r2SCAN gives Na2Cu3Ge4O12 (P-1) (at 300 K) a phonon thermal conductivity along the a axis of 3.8 W m⁻¹ K⁻¹, a lattice thermal conductivity along the b axis of 2.3 W m⁻¹ K⁻¹ and a lattice thermal conductivity along the c axis of 3.1 W m⁻¹ K⁻¹.

r2SCAN+U predicts that orthorhombic CrUO<sub>4</sub> (chromium uranate) (Pbcn, #60) (at 600 K) has a phonon thermal conductivity along the a axis of 6.1 W m⁻¹ K⁻¹, a lattice thermal conductivity along the b axis of 3.5 W m⁻¹ K⁻¹ and a lattice thermal conductivity along the c axis of 5.6 W m⁻¹ K⁻¹.

r2SCAN predicts that trigonal BaZnBe<sub>2</sub>B<sub>2</sub>O<sub>6</sub>F<sub>2</sub> (P-3, #147) (at 300 K) has a phonon thermal conductivity along the a axis of 6.1 W m⁻¹ K⁻¹, a lattice thermal conductivity along the b axis of 6.1 W m⁻¹ K⁻¹ and a lattice thermal conductivity along the c axis of 2.3 W m⁻¹ K⁻¹.

r2SCAN predicts that monoclinic iron aluminum silicide (Fe<sub>2</sub>Al<sub>3</sub>Si<sub>3</sub>) (P2<sub>1</sub>/c, #14) (at 600 K) (remark: metallic, and in good metals electrons carry most of the heat; the lattice part leaves out scattering by electrons, so may be too high) has a phonon thermal conductivity along the a axis of 1.6 W m⁻¹ K⁻¹, a lattice thermal conductivity along the b axis of 1.6 W m⁻¹ K⁻¹ and a lattice thermal conductivity along the c axis of 1.8 W m⁻¹ K⁻¹.

r2SCAN+rVV10 gives orthorhombic rubidium magnesium gold selenide (RbMgAuSe<sub>2</sub>) (Cmme, #67) (at 300 K) a phonon thermal conductivity along the a axis of 0.99 W m⁻¹ K⁻¹, a lattice thermal conductivity along the b axis of 0.42 W m⁻¹ K⁻¹ and a lattice thermal conductivity along the c axis of 0.55 W m⁻¹ K⁻¹.

r2SCAN gives TaVO5 (P4/n) (at 600 K) a lattice contribution to the thermal conductivity of 3.0 W m⁻¹ K⁻¹, a lattice thermal conductivity κ<sub>l</sub> in the absence of isotopic disorder of 3.0 W m⁻¹ K⁻¹, a lattice thermal conductivity κ<sub>L</sub> for 100 nm grains of 2.5 W m⁻¹ K⁻¹, a lattice component of thermal diffusivity of 1.0 mm²/s, an isochoric volumetric heat capacity of 2.89 MJ/(m³ K) and a C<sub>v</sub>-weighted anharmonic phonon linewidth as % of frequency of 5.5.

r2SCAN+U predicts that tetragonal CrGaTeO<sub>6</sub> (P4<sub>2</sub>nm, #102) (at 600 K) has a lattice contribution to the thermal conductivity of 12 W m⁻¹ K⁻¹, a lattice thermal conductivity κ<sub>l</sub> in the absence of isotopic disorder of 12 W m⁻¹ K⁻¹, a lattice thermal conductivity κ<sub>L</sub> for 100 nm grains of 7.7 W m⁻¹ K⁻¹, a lattice component of thermal diffusivity of 3.3 mm²/s, an isochoric volumetric heat capacity of 3.60 MJ/(m³ K) and a C<sub>v</sub>-weighted anharmonic phonon linewidth as % of frequency of 1.9.

r2SCAN gives orthorhombic SrB<sub>4</sub>O<sub>7</sub> (strontium tetraborate) (Pmn2<sub>1</sub>, #31) (at 600 K) a phonon thermal conductivity along the a axis of 5.8 W m⁻¹ K⁻¹, a lattice thermal conductivity along the b axis of 7.3 W m⁻¹ K⁻¹ and a lattice thermal conductivity along the c axis of 7.4 W m⁻¹ K⁻¹.

r2SCAN+rVV10 predicts that Ba2SnBiAs (P21/m) (at 300 K) (remark: metallic, and in good metals electrons carry most of the heat; the lattice part leaves out scattering by electrons, so may be too high) has a phonon thermal conductivity along the a axis of 0.42 W m⁻¹ K⁻¹, a lattice thermal conductivity along the b axis of 0.78 W m⁻¹ K⁻¹ and a lattice thermal conductivity along the c axis of 0.38 W m⁻¹ K⁻¹.

r2SCAN+U predicts that trigonal NiNb<sub>2</sub>O<sub>6</sub> (nickel niobate) (P321, #150) (at 300 K) has a phonon thermal conductivity along the a axis of 3.8 W m⁻¹ K⁻¹, a lattice thermal conductivity along the b axis of 3.8 W m⁻¹ K⁻¹ and a lattice thermal conductivity along the c axis of 4.9 W m⁻¹ K⁻¹.

When GeTe (R3m) is measured, the thermal conductivity is 4.4 W/(m K). r2SCAN+rVV10 gives α-germanium telluride (at 300 K) a lattice contribution to the thermal conductivity of 4.0 W m⁻¹ K⁻¹, a lattice thermal conductivity κ<sub>l</sub> in the absence of isotopic disorder of 4.1 W m⁻¹ K⁻¹, a lattice thermal conductivity κ<sub>L</sub> for 100 nm grains of 3.3 W m⁻¹ K⁻¹, a lattice component of thermal diffusivity of 2.7 mm²/s, an isochoric volumetric heat capacity of 1.49 MJ/(m³ K) and a C<sub>v</sub>-weighted anharmonic phonon linewidth as % of frequency of 1.5.

r2SCAN+rVV10 gives monoclinic barium calcium aluminum phosphide (Ba<sub>2</sub>CaAl<sub>2</sub>P<sub>4</sub>) (C2/m, #12) (at 300 K) a phonon thermal conductivity along the a axis of 3.1 W m⁻¹ K⁻¹, a lattice thermal conductivity along the b axis of 5.6 W m⁻¹ K⁻¹ and a lattice thermal conductivity along the c axis of 2.7 W m⁻¹ K⁻¹.

r2SCAN gives monoclinic ruthenium oxide (Ru<sub>2</sub>O<sub>5</sub>) (C2/m, #12) (at 300 K) a lattice contribution to the thermal conductivity of 32 W m⁻¹ K⁻¹, a lattice thermal conductivity κ<sub>l</sub> in the absence of isotopic disorder of 32 W m⁻¹ K⁻¹, a lattice thermal conductivity κ<sub>L</sub> for 100 nm grains of 15 W m⁻¹ K⁻¹, a lattice component of thermal diffusivity of 13 mm²/s, an isochoric volumetric heat capacity of 2.43 MJ/(m³ K) and a C<sub>v</sub>-weighted anharmonic phonon linewidth as % of frequency of 0.86.

r2SCAN gives monoclinic SrPO<sub>3</sub>F (strontium monofluorophosphate) (P2<sub>1</sub>/c, #14) (at 300 K) a phonon thermal conductivity along the a axis of 1.9 W m⁻¹ K⁻¹, a lattice thermal conductivity along the b axis of 2.2 W m⁻¹ K⁻¹ and a lattice thermal conductivity along the c axis of 2.0 W m⁻¹ K⁻¹.

r2SCAN+rVV10 predicts that tetragonal In<sub>2</sub>CdGeAs<sub>4</sub> (I-42m, #121) (at 300 K) has a lattice contribution to the thermal conductivity of 9.7 W m⁻¹ K⁻¹, a lattice thermal conductivity κ<sub>l</sub> in the absence of isotopic disorder of 9.8 W m⁻¹ K⁻¹, a lattice thermal conductivity κ<sub>L</sub> for 100 nm grains of 3.6 W m⁻¹ K⁻¹, a lattice component of thermal diffusivity of 6.6 mm²/s, an isochoric volumetric heat capacity of 1.48 MJ/(m³ K) and a C<sub>v</sub>-weighted anharmonic phonon linewidth as % of frequency of 1.1.

r2SCAN+rVV10 gives chalcopyrite ZnSiSb<sub>2</sub> (at 300 K) a phonon thermal conductivity along the a axis of 22 W m⁻¹ K⁻¹, a lattice thermal conductivity along the b axis of 22 W m⁻¹ K⁻¹ and a lattice thermal conductivity along the c axis of 21 W m⁻¹ K⁻¹.

r2SCAN+U predicts that monoclinic Mn<sub>2</sub>Ge<sub>3</sub>O<sub>8</sub> (C2/m, #12) (at 300 K) has a lattice contribution to the thermal conductivity of 11 W m⁻¹ K⁻¹, a lattice thermal conductivity κ<sub>l</sub> in the absence of isotopic disorder of 11 W m⁻¹ K⁻¹, a lattice thermal conductivity κ<sub>L</sub> for 100 nm grains of 6.7 W m⁻¹ K⁻¹, a lattice component of thermal diffusivity of 3.9 mm²/s, an isochoric volumetric heat capacity of 2.82 MJ/(m³ K) and a C<sub>v</sub>-weighted anharmonic phonon linewidth as % of frequency of 1.7.

r2SCAN+U gives Sr3Fe2O5 (Immm) (at 300 K) a lattice contribution to the thermal conductivity of 5.5 W m⁻¹ K⁻¹, a lattice thermal conductivity κ<sub>l</sub> in the absence of isotopic disorder of 5.5 W m⁻¹ K⁻¹, a lattice thermal conductivity κ<sub>L</sub> for 100 nm grains of 3.9 W m⁻¹ K⁻¹, a lattice component of thermal diffusivity of 2.2 mm²/s, an isochoric volumetric heat capacity of 2.45 MJ/(m³ K) and a C<sub>v</sub>-weighted anharmonic phonon linewidth as % of frequency of 3.0.

r2SCAN predicts that rhombohedral Ba<sub>3</sub>AlB<sub>3</sub>O<sub>9</sub> (R-3, #148) (at 300 K) has a phonon thermal conductivity along the a axis of 2.8 W m⁻¹ K⁻¹, a lattice thermal conductivity along the b axis of 2.8 W m⁻¹ K⁻¹ and a lattice thermal conductivity along the c axis of 4.1 W m⁻¹ K⁻¹.

r2SCAN predicts that monoclinic CaAl<sub>2</sub>O<sub>4</sub> (monocalcium aluminate) (P2<sub>1</sub>/m, #11) (at 300 K) has a lattice contribution to the thermal conductivity of 17 W m⁻¹ K⁻¹, a lattice thermal conductivity κ<sub>l</sub> in the absence of isotopic disorder of 17 W m⁻¹ K⁻¹, a lattice thermal conductivity κ<sub>L</sub> for 100 nm grains of 11 W m⁻¹ K⁻¹, a lattice component of thermal diffusivity of 6.0 mm²/s, an isochoric volumetric heat capacity of 2.76 MJ/(m³ K) and a C<sub>v</sub>-weighted anharmonic phonon linewidth as % of frequency of 1.1.

r2SCAN+rVV10 gives tetragonal Al<sub>2</sub>TeS<sub>2</sub> (I4<sub>1</sub>md, #109) (at 300 K) a phonon thermal conductivity along the a axis of 5.3 W m⁻¹ K⁻¹, a lattice thermal conductivity along the b axis of 5.3 W m⁻¹ K⁻¹ and a lattice thermal conductivity along the c axis of 5.7 W m⁻¹ K⁻¹.

r2SCAN+U gives Li2CoSiO4 (Pna21) (at 300 K) a phonon thermal conductivity along the a axis of 10 W m⁻¹ K⁻¹, a lattice thermal conductivity along the b axis of 11 W m⁻¹ K⁻¹ and a lattice thermal conductivity along the c axis of 14 W m⁻¹ K⁻¹.

r2SCAN+rVV10 gives monoclinic CuGeO<sub>3</sub> (copper germanate) (C2/m, #12) (at 600 K) a lattice contribution to the thermal conductivity of 6.0 W m⁻¹ K⁻¹, a lattice thermal conductivity κ<sub>l</sub> in the absence of isotopic disorder of 6.0 W m⁻¹ K⁻¹, a lattice thermal conductivity κ<sub>L</sub> for 100 nm grains of 4.7 W m⁻¹ K⁻¹, a lattice component of thermal diffusivity of 1.8 mm²/s, an isochoric volumetric heat capacity of 3.37 MJ/(m³ K) and a C<sub>v</sub>-weighted anharmonic phonon linewidth as % of frequency of 3.0.

r2SCAN+U predicts that FeAu3O6 (C2/m) (at 300 K) has a phonon thermal conductivity along the a axis of 18 W m⁻¹ K⁻¹, a lattice thermal conductivity along the b axis of 20 W m⁻¹ K⁻¹ and a lattice thermal conductivity along the c axis of 14 W m⁻¹ K⁻¹.

r2SCAN predicts that trigonal SnBaTeO<sub>6</sub> (P312, #149) (at 300 K) has a lattice contribution to the thermal conductivity of 6.7 W m⁻¹ K⁻¹, a lattice thermal conductivity κ<sub>l</sub> in the absence of isotopic disorder of 6.8 W m⁻¹ K⁻¹, a lattice thermal conductivity κ<sub>L</sub> for 100 nm grains of 4.7 W m⁻¹ K⁻¹, a lattice component of thermal diffusivity of 3.4 mm²/s, an isochoric volumetric heat capacity of 1.96 MJ/(m³ K) and a C<sub>v</sub>-weighted anharmonic phonon linewidth as % of frequency of 1.0.

r2SCAN+rVV10 gives monoclinic SiS<sub>2</sub> (silicon disulfide) (P2<sub>1</sub>/c, #14) (at 300 K) a lattice contribution to the thermal conductivity of 4.7 W m⁻¹ K⁻¹, a lattice thermal conductivity κ<sub>l</sub> in the absence of isotopic disorder of 4.8 W m⁻¹ K⁻¹, a lattice thermal conductivity κ<sub>L</sub> for 100 nm grains of 3.6 W m⁻¹ K⁻¹, a lattice component of thermal diffusivity of 3.2 mm²/s, an isochoric volumetric heat capacity of 1.47 MJ/(m³ K) and a C<sub>v</sub>-weighted anharmonic phonon linewidth as % of frequency of 0.79.

r2SCAN gives La2MnCuAs2O2 (P-4m2) (at 300 K) (remark: metallic, and in good metals electrons carry most of the heat; the lattice part leaves out scattering by electrons, so may be too high) a phonon thermal conductivity along the a axis of 7.8 W m⁻¹ K⁻¹, a lattice thermal conductivity along the b axis of 7.8 W m⁻¹ K⁻¹ and a lattice thermal conductivity along the c axis of 2.6 W m⁻¹ K⁻¹.

r2SCAN predicts that orthorhombic MgCrO<sub>4</sub> (magnesium chromate) (Cmcm, #63) (at 300 K) has a lattice contribution to the thermal conductivity of 9.6 W m⁻¹ K⁻¹, a lattice thermal conductivity κ<sub>l</sub> in the absence of isotopic disorder of 9.7 W m⁻¹ K⁻¹, a lattice thermal conductivity κ<sub>L</sub> for 100 nm grains of 7.1 W m⁻¹ K⁻¹, a lattice component of thermal diffusivity of 4.0 mm²/s, an isochoric volumetric heat capacity of 2.43 MJ/(m³ K) and a C<sub>v</sub>-weighted anharmonic phonon linewidth as % of frequency of 1.5.

r2SCAN gives orthorhombic ScAsO<sub>4</sub> (scandium arsenate) (Cmcm, #63) (at 600 K) a phonon thermal conductivity along the a axis of 6.3 W m⁻¹ K⁻¹, a lattice thermal conductivity along the b axis of 4.0 W m⁻¹ K⁻¹ and a lattice thermal conductivity along the c axis of 5.7 W m⁻¹ K⁻¹.

r2SCAN predicts that rhombohedral SrGeB<sub>2</sub>O<sub>6</sub> (R-3, #148) (at 300 K) has a lattice contribution to the thermal conductivity of 9.8 W m⁻¹ K⁻¹, a lattice thermal conductivity κ<sub>l</sub> in the absence of isotopic disorder of 9.9 W m⁻¹ K⁻¹, a lattice thermal conductivity κ<sub>L</sub> for 100 nm grains of 6.1 W m⁻¹ K⁻¹, a lattice component of thermal diffusivity of 4.1 mm²/s, an isochoric volumetric heat capacity of 2.38 MJ/(m³ K) and a C<sub>v</sub>-weighted anharmonic phonon linewidth as % of frequency of 1.3.

r2SCAN+rVV10 predicts that CsCuS (Cmcm) (at 300 K) has a phonon thermal conductivity along the a axis of 0.75 W m⁻¹ K⁻¹, a lattice thermal conductivity along the b axis of 0.78 W m⁻¹ K⁻¹ and a lattice thermal conductivity along the c axis of 1.7 W m⁻¹ K⁻¹.

r2SCAN gives tetragonal sodium barium silver oxide (NaBa<sub>2</sub>AgO<sub>4</sub>) (P4/mmm, #123) (at 300 K) a phonon thermal conductivity along the a axis of 4.1 W m⁻¹ K⁻¹, a lattice thermal conductivity along the b axis of 4.1 W m⁻¹ K⁻¹ and a lattice thermal conductivity along the c axis of 5.2 W m⁻¹ K⁻¹.